Formula, Space group, Case, Functional, Remark, Result
hexagonal Pd₂Si, "P6̄2m, no. 189", -, PBEsol + non-self-consistent spin-orbit coupling on rescaled r2SCAN geometries, not checked against measurements, bulk ballistic G/A along [0001] (T = 300 K) 0.475 ×10¹⁵ S/m²
CuAl2, I4/mcm, -, r²SCAN, not checked against measurements, bulk ballistic G/A along [010] (T = 300 K) 0.928 ×10¹⁵ S/m²
orthorhombic TiSi₂, "Fddd, no. 70", with a the shortest axis and c the longest, r²SCAN, not checked against measurements, bulk ballistic G/A along [010] (T = 300 K) 0.594 ×10¹⁵ S/m²
NbSi2, P6222, -, r²SCAN, not checked against measurements, bulk ballistic G/A along [21̄1̄0] (T = 300 K) 0.358 ×10¹⁵ S/m²
RuAl, Pm-3m, -, RPBE on rescaled r2SCAN geometries, not checked against measurements, bulk ballistic G/A along [011] (T = 300 K) 1.33 ×10¹⁵ S/m²
cubic CoSi, "P2₁3, no. 198", -, r²SCAN, not checked against measurements, bulk ballistic G/A along [001] (T = 300 K) 0.0657 ×10¹⁵ S/m²
cubic Rh, "Fm3̄m, no. 225", -, RPBE on rescaled r2SCAN geometries, not checked against measurements, bulk ballistic G/A along [111] (T = 300 K) 2.16 ×10¹⁵ S/m²
TiSi, Pnma, -, RPBE on rescaled r2SCAN geometries, not checked against measurements, bulk ballistic G/A along [010] (T = 300 K) 0.252 ×10¹⁵ S/m²
NbP, I41md, -, PBEsol on rescaled r2SCAN geometries, not checked against measurements, bulk ballistic G/A along [001] (T = 300 K) 0.0268 ×10¹⁵ S/m²
tetragonal TiAl, "P4/mmm, no. 123", indices of the four-atom cell, r²SCAN, not checked against measurements, bulk ballistic G/A along [112̄] (T = 300 K) 0.796 ×10¹⁵ S/m²
cubic Mo, "Im3̄m, no. 229", -, RPBE on rescaled r2SCAN geometries, not checked against measurements, bulk ballistic G/A along [111] (T = 300 K) 1.22 ×10¹⁵ S/m²
cubic W, "Im3̄m, no. 229", -, r²SCAN, not checked against measurements, bulk ballistic G/A along [12̄1] (T = 300 K) 0.827 ×10¹⁵ S/m²
tetragonal NbAs, "I4₁md, no. 109", -, RPBE on rescaled r2SCAN geometries, not checked against measurements, bulk ballistic G/A along [010] (T = 300 K) 0.0535 ×10¹⁵ S/m²
cubic Ir, "Fm3̄m, no. 225", -, PBEsol on rescaled r2SCAN geometries, not checked against measurements, bulk ballistic G/A along [11̄0] (T = 300 K) 2.04 ×10¹⁵ S/m²
WC, P-6m2, -, RPBE on rescaled r2SCAN geometries, not checked against measurements, bulk ballistic G/A along [21̄1̄0] (T = 300 K) 0.275 ×10¹⁵ S/m²
RhSi, P213, -, r²SCAN, not checked against measurements, bulk ballistic G/A along [110] (T = 300 K) 0.0981 ×10¹⁵ S/m²